Simulation summary

Q: What does r2SCAN+rVV10 give for a free-standing (011) film of 8 cation layers cut from polar orthorhombic (Pca21) HfO2 (polar axis c, with 2 H2O taken up on each face and 1 × (H⁺ taken off on the positive face and H⁺ added on the negative face) per 37 Å² cell) (remark: not checked against measurements)?
A: The cation layer 1 effective coordination number (layers numbered from the +P face) is 5.6, the cation layer 2 effective coordination number (layers numbered from the +P face) is 6.9, the cation layer 3 effective coordination number (layers numbered from the +P face) is 6.8, the cation layer 4 effective coordination number (layers numbered from the +P face) is 6.8, the cation layer 5 effective coordination number (layers numbered from the +P face) is 6.8 and the cation layer 6 effective coordination number (layers numbered from the +P face) is 6.8.

Q: What does r2SCAN+rVV10 give for a free-standing (100) film of 5 cation layers cut from body-centred tetragonal (P42/mnm) GaN (indexed on a 5.5 × 5.5 × 3.2 Å cell, bare) (remark: not checked against measurements)?
A: The eff. coordination no., cation layer 1 from the surface, avg. of both faces is 3.4, the eff. coordination no., cation layer 2 from the surface, avg. of both faces is 3.9 and the eff. coordination no., cation layer 3 from the surface, avg. of both faces is 4.0.

Q: What does r2SCAN+rVV10 give for the 8-cation-layer α-Ga2O3(01-12) slab (corundum, R-3c) in vacuum (orientation given in the axes of a 5.0 × 5.0 × 13.4 Å cell, both faces clean) (remark: not checked against measurements)?
A: The eff. coordination no., cation layer 1 from the surface, avg. of both faces is 4.7, the eff. coordination no., cation layer 2 from the surface, avg. of both faces is 5.7, the eff. coordination no., cation layer 3 from the surface, avg. of both faces is 5.7 and the eff. coordination no., cation layer 4 from the surface, avg. of both faces is 5.7.

Q: What does r2SCAN+rVV10 give for a free-standing (011) slab of polar orthorhombic (Pca21) Hf0.5Zr0.5O2 with 6 cation layers (c as the polar axis, Hf layers alternating with Zr layers, 37 Å² surface cell with 3 H2O added to each side and 1 H⁺ removed from the positive side and placed on the negative side) (remark: not checked against measurements)?
A: The cation layer 1 effective coordination number (layers numbered from the +P face) is 6.4, the cation layer 2 effective coordination number (layers numbered from the +P face) is 6.9, the cation layer 3 effective coordination number (layers numbered from the +P face) is 6.8, the cation layer 4 effective coordination number (layers numbered from the +P face) is 6.7, the cation layer 5 effective coordination number (layers numbered from the +P face) is 6.7 and the cation layer 6 effective coordination number (layers numbered from the +P face) is 6.3.